Calculated properties

Formula	Symmetry	System	Functional	Computed band gap [eV]
ordered MgSe0.5S0.5	Pmc2_1, no. 26	1/1 superlattice	DFT-HSE06	4.03
Cu4YLaLi2P4	P-3m1, no. 164	2/2 superlattice	DFT-HSE06	0.00
VSn	P6/mmm	-	PBEsol+DMFT	0.00
Y10BC	P2/m	1 + 1 superlattice	DFT-r2SCAN	0.00
Mg2PbSnSe2Te2	P3m1, no. 156	2/2 superlattice	r²SCAN0	2.15
Sr2CaNBi	P4/mmm, no. 123	-	DFT-HSE06	0.64
KCs5SbAs	P-6m2, no. 187	1/1 superlattice	DFT-HSE06	0.34
Ag2Au8NbTa	P4/mmm, no. 123	1/1 superlattice	DFT-PBEsol	0.00
Ni2In3	P-3m1	-	BLYP	0.00
YSiGe	P6/mmm, no. 191	1/1 superlattice	DFT-HSE06	0.00
PdNiCo2Hf4	Pmm2, no. 25	2/2 superlattice	DFT-PBEsol	0.00
ordered Mo0.5W0.5N	P-6m2, no. 187	1/1 superlattice	DFT-HSE06	0.00
Zr2MoWSe8	Pm	1 + 1 superlattice	r²SCAN+D3(BJ)	0.00
ZnSnAsP	I212121	1 + 1 superlattice	HSE12	1.45
IrRuLaAsSi	P4mm, no. 99	2/2 superlattice	HSE12s+SOC	0.00
PtZrSSe3	Cm, no. 8	-	HSE12s	1.01